We ran DFT-r2SCAN on Ga-site Cu near the a-Al₂O₃/a-InGa₃Zn₂O₈ interface (0.4 Å from interface 1 in a-InGa₃Zn₂O₈, coordinated by 4 O) (remark: one site in one model; a metastable level in HSE06; the glass itself may hold the carrier) and found that its Et − Ev (0/-1), a-InGa₃Zn₂O₈ is 0.97 eV.